First-principles data

CeBr₃ (space group P6₃/m); PBEsol; volume: 29.5 Å³/atom
Rh₃Ta (space group P6₃/mmc), (0001) surface plane, 19.9 Å thick film; r2SCAN+D3(BJ); work function: 4.97 eV
SrLaY2Co (space group P2/m); r2SCAN+SOC; density of states within about 0.4 eV of the Fermi level: 1.083 states/eV per atom
AuK₄Br₂Cl (space group P2/m); PET-OMAD-S (machine-learned potential); shear modulus (Hill average): 7.45 GPa; Young's modulus (Hill average): 18.84 GPa; highest zone-centre vibration of the computed cell: 144.9 cm⁻¹; Poisson's ratio (Hill average): 0.264; longitudinal speed of sound in a polycrystal: 2.650 km/s; transverse speed of sound in a polycrystal: 1.500 km/s
Au₂MgBa, thin (112̄0)-oriented layer, around 14 Å in thickness, indices relative to the ordered structure's axes, outermost Au exchanged for Cu; HSE06; calculated band gap: 0.00 eV
AlTi₂C MAX phase, W dopant on a Ti site (WTi), 1 in every 16 substituted; MACE-MPA-0 (machine-learned potential); substitution energy: 0.91 eV
Fe4Ir7Ni (space group P-3m1), Zn substituting for Fe (site 2 of 2), 25% Zn; r2SCAN; density of states within about 0.4 eV of the Fermi level: 0.873 states/eV per atom; spin polarisation near the Fermi level: -14.20 %; net spin moment of the cell: 11.05 μB; largest spin moment on one atom: 3.137 μB
CuAlSe2 (space group R3m); HSE06; density of states within about 0.4 eV of the Fermi level: 0.033 states/eV per atom
MoWSe₂Te₂ (space group Cm); MS2; calculated smallest direct gap: 1.088 eV
MnLaF₅ (space group C2/c), neutral F vacancy (VF) (next to 1 La and 1 Mn), 28 atoms per supercell, pure elements as reference; r2SCAN (remark: not the ground state); defect formation energy: 6.30 eV
ZrO₂ (space group C2/m), neutral Zr vacancy (VZr) (site 2 of 2), 36 atoms per supercell; optB88-vdW; net spin moment of the cell: 4.001 μB; largest spin moment on one atom: 0.624 μB
CrB-type ScSi (space group Cmcm), Ir dopant on a Si site (IrSi), 1 in every 14 substituted; MS1; density of states within about 0.4 eV of the Fermi level: 0.537 states/eV per atom